Simulation summary

Crystal & Space group & System & Functional & Result \\
\hline
monoclinic Hf3Ta4NbC8 & Cm & C-site O (O_C) (site 2 of 8), 1-in-24 replacement & r2SCAN+D3(BJ)-ATM & electronic DOS in a window of about ±0.4 eV centered on the Fermi energy 0.257 states/eV per atom \\
rhombohedral Y8PtSe3S4 & R-3m & neutral S-on-Se antisite defect (S_Se), 32-atom host supercell & HSEsol & electronic DOS in a window of about ±0.4 eV centered on the Fermi energy 0.385 states/eV per atom \\
tetragonal Ta2W2Ru & I4/mmm & neutral vacant W site (Va_W), 25-atom host supercell & r2SCAN & electronic DOS in a window of about ±0.4 eV centered on the Fermi energy 0.570 states/eV per atom \\
tetragonal FeNi5As & P4/mmm & - & PBEsol & electronic DOS in a window of about ±0.4 eV centered on the Fermi energy 0.689 states/eV per atom; degree of spin polarisation around E_F -36.73 %; highest spin magnetic moment among all atomic sites 2.994 μB; MAE (positive for easy axis) -0.015 meV per atom; K_u -0.205 MJ/m³; orbital moment of the most magnetic element 0.054 μB \\